Computed values

crystal; space group; case; method; remark; result; measured
LaRhGe(110) surface; I41md, tetragonal; 7.6 Å thin film; rev-vdW-DF2; -; density of states within about 0.2 eV of the Fermi level 0.652 states/eV per atom; -
Y2Rh2In(010) surface; Immm, orthorhombic; 11.6 Å thin film; SevenNet-l3i5 (machine-learned potential); -; surface energy 1.26 J/m2; -
TiZr2TaSe8; C2/m, monoclinic; neutral Se-site vacancy (site 3 of 4), 24-atom host supercell, chemical potentials taken from the elemental phases; HSE06+D3(BJ); doubtful: it includes the strain energy of another functional's geometry; defect formation energy 2.82 eV; -
RuAsP; P2/m, monoclinic; -; r2SCAN meta-GGA; -; "lattice constant a 5.278 Å; lattice constant b 2.952 Å; lattice constant c 6.059 Å; β of the conventional cell 91.69 °"; -
RbCuC2; P42/mmc, tetragonal; K substituting for Rb, on 1 of 8 sublattice sites; N12-SX; -; "calculated widest gap near the Fermi level 3.018 eV; calculated gap between filled and empty levels 3.018 eV"; -
GaAl3PSb3; Amm2; Si substituting for P, 1 in 4; r2SCAN meta-GGA; -; "lattice constant a 4.215 Å; lattice constant b 8.503 Å; lattice constant c 12.05 Å; mean distance from the doped site to its 4 nearest neighbours 2.469 Å; change in volume per atom 0.526 %"; -
Sc3NiC4; Immm, orthorhombic; Zr substituting for Sc (8-fold site), on 1 of 12 sublattice sites; HSE06 hybrid DFT; -; density of states within about 0.4 eV of the Fermi level 0.171 states/eV per atom; -
Rb2NaP(10-10) surface; P63/mmc, hexagonal; 13.7 Å thin film; DFT (PBEsol); -; work function 2.30 eV; -
SrLaAgIn; -; (110)-cut slab, approx. thickness 8 Å, Al instead of the outermost In; r2SCAN meta-GGA; -; work function 3.08 eV; -
ScGeBiTe4; R3m, rhombohedral; -; rev-vdW-DF2; -; energy of formation -0.53 eV/atom; -
Mn7P4; P-6m2, hexagonal; -; BEEF-vdW; -; "density of states within about 0.4 eV of the Fermi level 0.757 states/eV per atom; spin polarisation near the Fermi level -21.70 %; largest spin moment on one atom 3.590 μB"; -
MnOF2(010) surface; P21/c, monoclinic; 7.4 Å thin film; DFT (PBEsol); -; ionization energy 5.81 eV; -
Ta3NbO10; P1, triclinic; neutral Ta-site vacancy (site 1 of 3), 28-atom host supercell; GW (G0W0@r2SCAN); -; "calculated widest gap near the Fermi level 3.983 eV; calculated gap between filled and empty levels 3.983 eV"; -
RbSrCl2Br(100) surface; P4/mbm, tetragonal; 3.8 Å thin film; MVS; -; calculated band gap 5.40 eV; -
KCuFCl2; I4/mcm; Br substituting for Cl, 1 in 12; BEEF-vdW; -; density of states within about 0.4 eV of the Fermi level 0.248 states/eV per atom; -
Ga4Se3S2; C2/m, monoclinic; -; HSE06 hybrid DFT; -; calculated band gap 0.00 eV; -
Ag2GeSiTe4; Fmm2, orthorhombic; Au substituting for Ge, on 1 of 4 sublattice sites; r2SCAN meta-GGA; doubtful; substitution energy -0.07 eV; -
OII-hafnium(IV) oxide; -; Ag substituting for Hf, 12.5% Ag-doped; DFT (PBEsol); -; "net spin moment of the cell 1 μB; largest spin moment on one atom 0.251 μB"; -
Mg2Ta2O7(010) surface; P-1, triclinic; 10.3 Å thin film; TASK; -; ionization energy 6.88 eV; -
hexagonal Fe3Ge; -; Li substituting for Ge, on 1 of 6 sublattice sites; PBEsol+DMFT; -; "largest lasting moment of a d shell in the paramagnet 1.737 μB; largest instantaneous moment of a d shell 2.317 μB"; -
half-Heusler TaCoSn(110) surface; -; 8.3 Å thin film; HSE06 hybrid DFT; doubtful: it includes the strain energy of another functional's geometry; surface energy 2.46 J/m2; -
Sc2InGa2N5(010) surface; C2/m, monoclinic; 9.0 Å thin film; r2SCAN meta-GGA; -; ionization energy 4.39 eV; -
VRh3; Pm-3m, cubic; Bi substituting for Rh, on 1 of 24 sublattice sites; DFT (PBEsol); doubtful: the average over energy may be far from the value at the Fermi level itself, and can even change the other way; density of states within about 0.4 eV of the Fermi level 0.834 states/eV per atom; -
dichromium boride (Cr2B); I4/mcm, tetragonal; (100) facet, 5.1 Å thin film; r2SCAN meta-GGA; doubtful; "mean distance to the nearest neighbour 2.114 Å; distance between the film's outermost nuclei 4.491 Å; shortest distance between two atoms 2.058 Å"; -
NdH2O2Cl; P21/m, monoclinic; -; SCAN+rVV10; -; largest spin moment on one atom 2.623 μB; -
In2Ga2BAs5(11-20) surface; R3m, rhombohedral; 6.0 Å thin film; r2SCAN+D3(BJ); doubtful: it includes the strain energy of another functional's geometry; surface energy 0.58 J/m2; -
CsH2I; Pmmn; Te substituting for I, 1 in 8; DFT (PBEsol); -; "calculated widest gap near the Fermi level 3.187 eV; calculated gap between filled and empty levels 0.068 eV"; -
MgCd2STe2; Cm; -; PBEsol+D3(BJ); doubtful: it includes the strain energy of another functional's geometry; energy of formation -0.55 eV/atom; -
AgCd2GaTe4; I-42m, tetragonal; Sn substituting for Ga, on 1 of 4 sublattice sites; DFT (PBEsol); -; substitution energy 0.91 eV; -
TiMoAlC; P63mc; (11-20) surface, 6.0 Å film; HSE06 hybrid DFT; -; density of states within about 0.2 eV of the Fermi level 0.307 states/eV per atom; -
ZrTa4C5; I4/mmm; -; PET-OMAD-S (machine-learned potential); -; "shear modulus (Hill average) 156.9 GPa; Young's modulus (Hill average) 398.1 GPa; elastic constant C11 486.6 GPa; elastic constant C12 258.1 GPa; elastic constant C13 112.5 GPa; elastic constant C33 643.4 GPa"; ZrTa4C5 (Fm-3m): shear modulus 178 GPa (298 K, about 91% dense), Young's modulus 406.4 GPa (298 K, about 91% dense)
In4P3Sb; P1, triclinic; Se substituting for Sb (site 1 of 2), on 1 of 4 sublattice sites; PBEsol+D3(BJ); -; calculated gap between filled and empty levels 0.000 eV; -